Calculated properties

| compound | symmetry | system | theory | remark | result |
|---|---|---|---|---|---|
| Sb substituting for Si at the coincidence interface of tetragonal WSi2(110) with Si-terminated 3C-SiC(111) | - | substituting on the most compressed Si site, one solute atom per 0.71 nm², matched at 4:9 surface cells, rotated by 0.2°, SiC strained by -1.7% and -2.5% | r²SCAN | not checked against measurements; an idealized interface, with no sites tried inside the SiC | energy of the segregated solute minus that of the solute on a substitutional site in bulk WSi₂ -0.35 eV |
| reaction Rh(acac)(cod)* → Rh(acac)* + cod* on Rh(211) | - | acac: acetylacetonate, cod: 1,5-cyclooctadiene | rev-vdW-DF2 | this method puts whole depositions too far uphill | surface reaction energy ΔE, each adsorbate in its own cell -0.59 eV |
| antiferrodistortive TiSrO₃ | - | H interstitial next to an O vacancy, charge +1, Cs but nearly C2v symmetry, local vibrational mode: the highest of 3 | PBEsol at r²SCAN's lattice | the perfect host has unstable modes in r2SCAN; the H fills the vacancy; rough, as the stretch pulls hard on its neighbours | harmonic frequency calculated in the 70-atom host supercell with one k-point 1225 cm-1 |
| intact Si–Si bond near the interface between SiO₂ and relaxed Si₀.₂₅Ge₀.₇₅(001) | - | 0.7 Å into the Si0.25Ge0.75 from interface 2, total charge 0, reaction: Si-Si + H2O → Si-OH + H-Si | HSE | one path at one site in one model; the bonds that change differ from those named; the reactants have a lower arrangement; not checked against measurements | forward reaction barrier 1.89 eV; reaction energy 0.35 eV |
| alpha-Al₂O₃ | R3̄c | Ge atom occupying an Al lattice site next to a Ca atom occupying an Al lattice site, charge -1, spin 1/2, about C3 symmetry, nucleus: Ge with 6 O at 2.02 to 2.05 Å, part of the defect and with the most spin | DD-PBE0 on HSE06 geometries | this charge is never the stable one; the isotropic part lacks core polarization | isotropic hyperfine coupling A_iso of the ⁷³Ge nucleus -1643 MHz; b(⁷³Ge) (hyperfine tensor with A∥ = a + 2b) -2.31 MHz |
| Sn-doped monoclinic ZrO₂ (P21/c) with 6.25% of cation sites substituted | - | εxx = εyy = 0% referred to the polar phase's (001) plane, this phase's own lowest-energy orientation, one SQS realization, Zr₃₀Sn₂O₆₄ | DFT-LDA | not checked against measurements | smallest pseudocubic lattice constant 5.014 Å; intermediate pseudocubic lattice parameter 5.217 Å; maximum pseudocubic lattice parameter 5.233 Å |
| Ag diffusion along the coincidence interface of Cu(111) with N-terminated TiN(111) | - | matched at 4:3 surface cells, rotated by 30°, TiN strained by -2.4% and -2.4% | GGA-PBEsol | the same calculation in r2SCAN missed its lab check; an idealized interface | relative energy of substitutional Ag, referenced to the most stable Ag state there 0.00 eV; relative energy of the substitutional Ag–vacancy pair on Cu sites, referenced to the most stable Ag state there 0.31 eV |
| O vacancy in the interfacial region between Al₂O₃ and the In-terminated InP(001) substrate | - | 4.6 Å into the amorphous Al2O3 from interface 1, the upper cation-terminated (001) face of InP against Al2O3, at a site bonded to 3 Al, Fermi level at the VBM of InP, against O2 molecules | r²SCAN | one site in one model; a charge may be bound only by the small cell; a lower structure may be missing; not checked against measurements | E_form(q = +2) 1.88 eV |
| Mg at the Σ19 (331)[11̄0] symmetric tilt grain boundary in fcc Cu | - | solute concentration per unit boundary area: 0.9 nm⁻² | r²SCAN | this method missed its lab check | strongest-binding-site segregation energy, relative to the most stable site in bulk Cu (negative if bound) -0.35 eV |
| second transition state in the aqueous cleavage of the B-O bond of B(OH)2-OSi(OH)3 (a cluster model of borosilicate glass) by OH⁻ | - | 6 further explicit waters, etchant at 1 mol/L, associative path; at this point: 2 H transfers | B3LYP-D4/C-PCM | - | B(central)–O(leaving) bond length 1.458 Å; magnitude of the imaginary vibrational frequency 501 cm-1 |
| amorphous In-Ga-O with In:Ga = 1:1 | - | H atom (neighbours In at 1.78 Å (which has 4 O); nearest O at 2.85 and 2.88 Å) at an O vacancy holding one H (charge -1; as H on metal; the missing O was bonded to 2 In and 2 Ga; nearest metals Ga at 2.3 Å, In at 2.3 Å, Ga at 2.5 Å, In at 2.7 Å and Ga at 2.8 Å) | r²SCAN | such values missed their lab check, which had only other elements; a learned potential made the glass; it may ionize in a larger cell; metals trap two of the electrons, and in HSE06 such forms are almost never as stable as charge +1 | C_Q (e²qQ/h) of ²H 0.054 MHz; η (EFG) 0.06 |
| substitutional Sb on a Si site at the C54 TiSi₂(001)/Ta-terminated WC-type TaN(0001) coincidence interface | - | substituting on the most compressed Si site, one solute atom per 1.38 nm², matched at 7:19 surface cells, rotated by 4.2°, TaN strained by -1.2% and -1.8%, with a the shortest axis and c the longest | r²SCAN | not checked against measurements; an idealized interface, with no sites tried inside the TaN; the host has moments that may be an artifact | energy of the segregated solute minus that of the solute on a substitutional site in bulk TiSi₂ 0.27 eV |
| gas-phase formation of MoHBr₃ and SiBr(CH₃)₃ from MoBr₄ and SiH(CH₃)₃ via ligand exchange | - | - | transition-state theory with Eckart tunneling on r²SCAN-D4//ωB97X-D3(BJ) | not checked against measurements | log10(k∞/cm³ molecule⁻¹ s⁻¹) at 100 °C -24.9; log10(k∞/cm³ molecule⁻¹ s⁻¹) at 200 °C -22.7; log10(k∞/cm³ molecule⁻¹ s⁻¹) at 300 °C -21.2; log10(k∞/cm³ molecule⁻¹ s⁻¹) at 400 °C -20.2 |
| zinc-blende GaAs | F4̄3m | Ga vacancy next to antisite As on the Ga sublattice, total magnetic moment 2 μB for q = +1 and 1 μB for q = 0 | r²SCAN | the same atoms are lower as another defect; the spin is unsure; depends on the cell's size; such energies were too low in their lab check | vertical transition energy for radiative electron capture, initial charge state +1 0.86 eV; vertical hole photoionization energy of the defect in charge state +1 0.10 eV |
| zinc-blende GaP | F-43m | Si on Ga's site next to Te on P's site, charge +1, spin 1/2, about C3v symmetry, nucleus: P with 1 Si at 2.24 Å and 3 Ga at 2.37 to 2.39 Å, 2.24 Å from the atom with the most spin, mean of 3 alike | PBEsol on HSE06 geometries | this charge is never the stable one; the isotropic part lacks core polarization; in a test radical the isotropic part was over 25% off the all-electron value | isotropic hfcc a(³¹P) 201 MHz; anisotropic part of the ³¹P hyperfine tensor, (A∥ − a_iso)/2 6.03 MHz |
| fluorinated m-ZrO₂(1̄11) with 18.0 F/nm² | - | ligand transfer F* + AlCl2(CH3) → Cl* + AlFCl(CH3), which hands Cl to a top Zr atom (originally bonded to 5 F and 3 O), 1.33 nm² surface cell | ωB97M-V//r²SCAN+rVV10 | not checked against measurements; the starting site has a lower form; the surface is metastable, as it has a lower form | energy of the most stable bound state found, relative to the separated reactants -1.78 eV; ΔE from the most strongly bound state found to the isolated products 1.94 eV |